With DFT-PBE, we obtain for a two-dimensional structure of Ba₂ZrSnP₂Cl₂ (remark: doubtful) an E_vac − E_VBM of 3.5 eV.